Compound	Case	Method	Remark	Result
wurtzite GaN with As on 2.08% of the anion sites	stress-free, Ga48N47As cell, single domain	LDA	the same calculation in r2SCAN+rVV10 missed its lab check	33 component of the piezoelectric strain tensor d 2.6 pm/V; 31 component of the piezoelectric strain tensor d -1.4 pm/V; 15 component of the piezoelectric strain tensor d -3.2 pm/V; effective piezoelectric coefficient d33,f of a clamped film along c 1.94 pm/V
polar orthorhombic ZrO2 (space group 29) with cation-site Y at 18.8% and compensating O vacancies on 4.69% of the O sublattice	stress-free, one quasi-random Zr26Y6O61 cell, single domain, axis 1 the long one and 3 along the polarization as counted from fluorite	PBEsol	not checked against measurements; the polar phase is strongly distorted; a more distorted form of the stress-free polar phase is lower	33 component of the piezoelectric strain tensor d -0.6 pm/V; 31 component of the piezoelectric strain tensor d 5.0 pm/V; 32 component of the piezoelectric strain tensor d -1.6 pm/V; 15 component of the piezoelectric strain tensor d 5.3 pm/V; 24 component of the piezoelectric strain tensor d 15.2 pm/V; effective piezoelectric coefficient d33,f of a clamped film along c 0.07 pm/V
polar Pca2₁ ZrO2 with cation-site fractions of 3.12% Ga and 3.12% Ta	stress-free, one quasi-random Zr30GaTaO64 cell, single domain, axis 1 the long one and 3 along the polarization as counted from fluorite	r2SCAN+rVV10	not checked against measurements	33 component of the piezoelectric strain tensor d -2.6 pm/V; 31 component of the piezoelectric strain tensor d -4.0 pm/V; 32 component of the piezoelectric strain tensor d -3.3 pm/V; 15 component of the piezoelectric strain tensor d -3.7 pm/V; 24 component of the piezoelectric strain tensor d 9.4 pm/V; effective piezoelectric coefficient d33,f of a clamped film along c -4.75 pm/V
wurtzite AlN co-doped with Be (8.33% of cation sites) and Sn (8.33% of cation sites)	stress-free, one quasi-random Al40Be4Sn4N48 cell, single domain	HSE06	the same calculation in r2SCAN+rVV10 missed its lab check	33 component of the piezoelectric strain tensor d 6.1 pm/V; 31 component of the piezoelectric strain tensor d -2.4 pm/V; 15 component of the piezoelectric strain tensor d -2.7 pm/V; effective piezoelectric coefficient d33,f of a clamped film along c 4.56 pm/V
polar orthorhombic (Pca21) Hf0.5Zr0.5O2 with Nd on 12.5% of the cation sites and compensating vacancies on 3.12% of the O sites	stress-free, one quasi-random Hf14Zr14Nd4O62 cell, single domain, axis 1 the long one and 3 along the polarization as counted from fluorite	r2SCAN+rVV10	not checked against measurements	33 component of the piezoelectric strain tensor d -1.9 pm/V; 31 component of the piezoelectric strain tensor d 1.1 pm/V; 32 component of the piezoelectric strain tensor d -3.1 pm/V; 15 component of the piezoelectric strain tensor d 3.1 pm/V; 24 component of the piezoelectric strain tensor d 9.6 pm/V; effective piezoelectric coefficient d33,f of a clamped film along c -2.70 pm/V
Pca2₁ ZrO2 with 6.25% La on cation sites and 3.12% F on anion sites	stress-free, one quasi-random Zr30La2O62F2 cell, single domain, axis 1 the long one and 3 along the polarization as counted from fluorite	HSE06	not checked against measurements	33 component of the piezoelectric strain tensor d -1.8 pm/V; 31 component of the piezoelectric strain tensor d -5.8 pm/V; 32 component of the piezoelectric strain tensor d -1.7 pm/V; 15 component of the piezoelectric strain tensor d -5.3 pm/V; 24 component of the piezoelectric strain tensor d 8.4 pm/V; effective piezoelectric coefficient d33,f of a clamped film along c -3.81 pm/V
wurtzite AlN co-doped with Sr (8.33% of cation sites) and Si (8.33% of cation sites)	stress-free, one quasi-random Al40Sr4Si4N48 cell, single domain	LDA	the same calculation in r2SCAN+rVV10 missed its lab check	33 component of the piezoelectric strain tensor d 6.1 pm/V; 31 component of the piezoelectric strain tensor d -2.6 pm/V; 15 component of the piezoelectric strain tensor d -4.8 pm/V; effective piezoelectric coefficient d33,f of a clamped film along c 4.30 pm/V
Ca/O co-substituted wurtzite AlN (2.08% of cation sites Ca, 2.08% of anion sites O)	stress-free, one quasi-random Al47CaN47O cell, single domain	r2SCAN	the same calculation in r2SCAN+rVV10 missed its lab check	33 component of the piezoelectric strain tensor d 5.4 pm/V; 31 component of the piezoelectric strain tensor d -2.2 pm/V; 15 component of the piezoelectric strain tensor d -2.6 pm/V; effective piezoelectric coefficient d33,f of a clamped film along c 4.11 pm/V
Er-doped wurtzite GaN with Er on 4.17% of cation sites	stress-free, one quasi-random Ga46Er2N48 cell, single domain	PBEsol	the same calculation in r2SCAN+rVV10 missed its lab check	33 component of the piezoelectric strain tensor d 3.4 pm/V; 31 component of the piezoelectric strain tensor d -1.7 pm/V; 15 component of the piezoelectric strain tensor d -3.5 pm/V; effective piezoelectric coefficient d33,f of a clamped film along c 2.42 pm/V
wurtzite Al0.75Sc0.25N with Hf on 4.17% of the cation sites and C on 4.17% of the anion sites	stress-free, one quasi-random Al34Sc12Hf2C2N46 cell, single domain	LDA	the same calculation in r2SCAN+rVV10 missed its lab check	33 component of the piezoelectric strain tensor d 26.0 pm/V; 31 component of the piezoelectric strain tensor d -9.2 pm/V; 15 component of the piezoelectric strain tensor d -2.4 pm/V; effective piezoelectric coefficient d33,f of a clamped film along c 13.79 pm/V
wurtzite AlN with substitutional Ca on 6.25% of cations, charge-compensated by N vacancies on 2.08% of the N sublattice	stress-free, one quasi-random Al45Ca3N47 cell, single domain	PBEsol	the same calculation in r2SCAN+rVV10 missed its lab check	33 component of the piezoelectric strain tensor d 11.2 pm/V; 31 component of the piezoelectric strain tensor d -3.0 pm/V; 15 component of the piezoelectric strain tensor d -3.8 pm/V; effective piezoelectric coefficient d33,f of a clamped film along c 9.19 pm/V
wurtzite AlN co-doped with Zn (25% of cation sites) and Ge (25% of cation sites)	stress-free, one quasi-random Al24Zn12Ge12N48 cell, single domain	r2SCAN+rVV10	this method missed its lab check	33 component of the piezoelectric strain tensor d 3.4 pm/V; 31 component of the piezoelectric strain tensor d -1.6 pm/V; 15 component of the piezoelectric strain tensor d -3.3 pm/V; effective piezoelectric coefficient d33,f of a clamped film along c 2.52 pm/V
Nd-doped wurtzite AlN with Nd on 8.33% of cation sites	stress-free, one quasi-random Al44Nd4N48 cell, single domain	HSE06	the same calculation in r2SCAN+rVV10 missed its lab check	33 component of the piezoelectric strain tensor d 6.5 pm/V; 31 component of the piezoelectric strain tensor d -2.8 pm/V; 15 component of the piezoelectric strain tensor d -3.7 pm/V; effective piezoelectric coefficient d33,f of a clamped film along c 4.64 pm/V
polar orthorhombic (Pca21) HfO2 with Cr on 12.5% of the cation sites and compensating vacancies on 3.12% of the O sites	stress-free, one quasi-random Hf28Cr4O62 cell, single domain, axis 1 the long one and 3 along the polarization as counted from fluorite	PBEsol	not checked against measurements	33 component of the piezoelectric strain tensor d -1.6 pm/V; 31 component of the piezoelectric strain tensor d -1.7 pm/V; 32 component of the piezoelectric strain tensor d -1.9 pm/V; 15 component of the piezoelectric strain tensor d -2.2 pm/V; 24 component of the piezoelectric strain tensor d 6.9 pm/V; effective piezoelectric coefficient d33,f of a clamped film along c -2.78 pm/V
anion-substituted WZ ZnO ([Se] = 4.17% of anions)	stress-free, Zn48O46Se2 cell, single domain	PBEsol	the same calculation in r2SCAN+rVV10 missed its lab check	33 component of the piezoelectric strain tensor d 11.4 pm/V; 31 component of the piezoelectric strain tensor d -5.7 pm/V; 15 component of the piezoelectric strain tensor d -13.4 pm/V; effective piezoelectric coefficient d33,f of a clamped film along c 5.81 pm/V
wurtzite Al0.83Sc0.17N with Ga on 33.3% of the cation sites	stress-free, one quasi-random Al24Ga16Sc8N48 cell, single domain	r2SCAN	the same calculation in r2SCAN+rVV10 missed its lab check	33 component of the piezoelectric strain tensor d 7.2 pm/V; 31 component of the piezoelectric strain tensor d -3.0 pm/V; 15 component of the piezoelectric strain tensor d -2.9 pm/V; effective piezoelectric coefficient d33,f of a clamped film along c 4.92 pm/V
wurtzite ZnO with Li on 4.17% of the cation sites and Al on 4.17% of the cation sites	stress-free, one quasi-random Zn44Li2Al2O48 cell, single domain	PBEsol	the same calculation in r2SCAN+rVV10 missed its lab check	33 component of the piezoelectric strain tensor d 11.6 pm/V; 31 component of the piezoelectric strain tensor d -5.8 pm/V; 15 component of the piezoelectric strain tensor d -13.1 pm/V; effective piezoelectric coefficient d33,f of a clamped film along c 5.89 pm/V
wurtzite Al0.75Sc0.25N co-doped with Mg (4.17% of cation sites) and Si (4.17% of cation sites)	stress-free, one quasi-random Al32Sc12Si2Mg2N48 cell, single domain	LDA	the same calculation in r2SCAN+rVV10 missed its lab check	33 component of the piezoelectric strain tensor d 19.7 pm/V; 31 component of the piezoelectric strain tensor d -7.2 pm/V; 15 component of the piezoelectric strain tensor d -3.0 pm/V; effective piezoelectric coefficient d33,f of a clamped film along c 11.09 pm/V
wurtzite AlN with Mg on 16.7% of the cation sites and Si on 16.7% of the cation sites	stress-free, one quasi-random Al32Mg8Si8N48 cell, single domain	r2SCAN+rVV10	this method missed its lab check	33 component of the piezoelectric strain tensor d 5.5 pm/V; 31 component of the piezoelectric strain tensor d -2.3 pm/V; 15 component of the piezoelectric strain tensor d -2.7 pm/V; effective piezoelectric coefficient d33,f of a clamped film along c 4.15 pm/V
Al-doped polar orthorhombic HfO2 (Pca2₁) with Al on 6.25% of cation sites, compensating vacancies on 1.56% of O sites, and the dopants filling adjacent cation planes normal to b in turn	stress-free, Hf30Al2O63 cell, single domain, axis 1 the long one and 3 along the polarization as counted from fluorite	HSE06	not checked against measurements	33 component of the piezoelectric strain tensor d -3.1 pm/V; 31 component of the piezoelectric strain tensor d -9.2 pm/V; 32 component of the piezoelectric strain tensor d -0.4 pm/V; 15 component of the piezoelectric strain tensor d -7.9 pm/V; 24 component of the piezoelectric strain tensor d 5.9 pm/V; effective piezoelectric coefficient d33,f of a clamped film along c -4.56 pm/V
polar orthorhombic (Pca21) HfO2 with Pr on 12.5% of the cation sites and compensating vacancies on 3.12% of the O sites	stress-free, one quasi-random Hf28Pr4O62 cell, single domain, axis 1 the long one and 3 along the polarization as counted from fluorite	r2SCAN+rVV10	not checked against measurements; the polar phase is strongly distorted	33 component of the piezoelectric strain tensor d -0.8 pm/V; 31 component of the piezoelectric strain tensor d 0.0 pm/V; 32 component of the piezoelectric strain tensor d -1.2 pm/V; 15 component of the piezoelectric strain tensor d 3.6 pm/V; 24 component of the piezoelectric strain tensor d 8.1 pm/V; effective piezoelectric coefficient d33,f of a clamped film along c -1.22 pm/V
wurtzite AlN co-doped with Ga (4.17% of cation sites) and Y (4.17% of cation sites)	stress-free, one quasi-random Al44Ga2Y2N48 cell, single domain	r2SCAN+rVV10	this method missed its lab check	33 component of the piezoelectric strain tensor d 5.8 pm/V; 31 component of the piezoelectric strain tensor d -2.4 pm/V; 15 component of the piezoelectric strain tensor d -3.1 pm/V; effective piezoelectric coefficient d33,f of a clamped film along c 4.32 pm/V
polar orthorhombic (Pca21) Hf0.5Zr0.5O2 with La on 3.12% of the cation sites and Ta on 3.12% of the cation sites	stress-free, one quasi-random Hf15Zr15LaTaO64 cell, single domain, axis 1 the long one and 3 along the polarization as counted from fluorite	HSE06	not checked against measurements	33 component of the piezoelectric strain tensor d -1.9 pm/V; 31 component of the piezoelectric strain tensor d -5.6 pm/V; 32 component of the piezoelectric strain tensor d -1.6 pm/V; 15 component of the piezoelectric strain tensor d -4.3 pm/V; 24 component of the piezoelectric strain tensor d 6.6 pm/V; effective piezoelectric coefficient d33,f of a clamped film along c -3.77 pm/V
wurtzite Al0.75Sc0.25N co-doped with Mg (8.33% of cation sites) and Ti (8.33% of cation sites)	stress-free, one quasi-random Al28Sc12Ti4Mg4N48 cell, single domain	r2SCAN+rVV10	this method missed its lab check	33 component of the piezoelectric strain tensor d 24.4 pm/V; 31 component of the piezoelectric strain tensor d -8.7 pm/V; 15 component of the piezoelectric strain tensor d -2.2 pm/V; effective piezoelectric coefficient d33,f of a clamped film along c 12.92 pm/V
wurtzite GaN co-doped with Mg (16.7% of cation sites) and Hf (16.7% of cation sites)	stress-free, one quasi-random Ga32Mg8Hf8N48 cell, single domain	LDA	the same calculation in r2SCAN+rVV10 missed its lab check	33 component of the piezoelectric strain tensor d 10.8 pm/V; 31 component of the piezoelectric strain tensor d -4.2 pm/V; 15 component of the piezoelectric strain tensor d -3.9 pm/V; effective piezoelectric coefficient d33,f of a clamped film along c 6.86 pm/V
wurtzite AlN co-doped with Zn (25% of cation sites) and Ti (25% of cation sites)	stress-free, one quasi-random Al24Zn12Ti12N48 cell, single domain	LDA	the same calculation in r2SCAN+rVV10 missed its lab check	33 component of the piezoelectric strain tensor d 11.9 pm/V; 31 component of the piezoelectric strain tensor d -4.7 pm/V; 15 component of the piezoelectric strain tensor d -3.0 pm/V; effective piezoelectric coefficient d33,f of a clamped film along c 6.92 pm/V
wurtzite AlN co-doped with Zn (12.5% of cation sites) and Ti (12.5% of cation sites)	stress-free, one quasi-random Al36Zn6Ti6N48 cell, single domain	r2SCAN+rVV10	this method missed its lab check	33 component of the piezoelectric strain tensor d 8.3 pm/V; 31 component of the piezoelectric strain tensor d -3.2 pm/V; 15 component of the piezoelectric strain tensor d -2.4 pm/V; effective piezoelectric coefficient d33,f of a clamped film along c 5.77 pm/V
polar Pca2₁ Hf0.5Zr0.5O2 with cation-site fractions of 6.25% Al and 6.25% Ta	stress-free, one quasi-random Hf14Zr14Al2Ta2O64 cell, single domain, axis 1 the long one and 3 along the polarization as counted from fluorite	HSE06	not checked against measurements	33 component of the piezoelectric strain tensor d -2.3 pm/V; 31 component of the piezoelectric strain tensor d -9.7 pm/V; 32 component of the piezoelectric strain tensor d -1.3 pm/V; 15 component of the piezoelectric strain tensor d -8.8 pm/V; 24 component of the piezoelectric strain tensor d 7.5 pm/V; effective piezoelectric coefficient d33,f of a clamped film along c -4.43 pm/V
polar orthorhombic Hf0.5Zr0.5O2 (space group 29) with cation-site Gd at 18.8% and compensating O vacancies on 4.69% of the O sublattice	stress-free, one quasi-random Hf13Zr13Gd6O61 cell, single domain, axis 1 the long one and 3 along the polarization as counted from fluorite	r2SCAN+rVV10	not checked against measurements; the polar phase is strongly distorted; a more distorted form of the stress-free polar phase is lower	33 component of the piezoelectric strain tensor d -1.4 pm/V; 31 component of the piezoelectric strain tensor d 4.2 pm/V; 32 component of the piezoelectric strain tensor d -2.1 pm/V; 15 component of the piezoelectric strain tensor d 1.9 pm/V; 24 component of the piezoelectric strain tensor d 11.5 pm/V; effective piezoelectric coefficient d33,f of a clamped film along c -0.96 pm/V
Hf0.5Zr0.5O2 in the polar orthorhombic Pca2_1 structure doped with Si at 3.12% of cation sites and containing uncompensated O vacancies at 3.12% of O sites	stress-free, one quasi-random Zr16Hf15SiO62 cell, single domain, axis 1 the long one and 3 along the polarization as counted from fluorite	LDA	not checked against measurements	33 component of the piezoelectric strain tensor d -2.5 pm/V; 31 component of the piezoelectric strain tensor d -1.3 pm/V; 32 component of the piezoelectric strain tensor d -3.1 pm/V; 15 component of the piezoelectric strain tensor d -0.8 pm/V; 24 component of the piezoelectric strain tensor d 7.9 pm/V; effective piezoelectric coefficient d33,f of a clamped film along c -3.89 pm/V
Lu-doped wurtzite Ga0.75Sc0.25N with Lu on 2.08% of cation sites	stress-free, one quasi-random Ga35Sc12LuN48 cell, single domain	r2SCAN+rVV10	this method missed its lab check	33 component of the piezoelectric strain tensor d 9.7 pm/V; 31 component of the piezoelectric strain tensor d -3.9 pm/V; 15 component of the piezoelectric strain tensor d -3.6 pm/V; effective piezoelectric coefficient d33,f of a clamped film along c 6.05 pm/V
polar orthorhombic (Pca21) ZrO2 with Ta on 12.5% of the cation sites and N on 6.25% of the anion sites	stress-free, one quasi-random Zr28Ta4O60N4 cell, single domain, axis 1 the long one and 3 along the polarization as counted from fluorite	r2SCAN	not checked against measurements	33 component of the piezoelectric strain tensor d -1.1 pm/V; 31 component of the piezoelectric strain tensor d -5.5 pm/V; 32 component of the piezoelectric strain tensor d -2.9 pm/V; 15 component of the piezoelectric strain tensor d -5.1 pm/V; 24 component of the piezoelectric strain tensor d 9.6 pm/V; effective piezoelectric coefficient d33,f of a clamped film along c -3.45 pm/V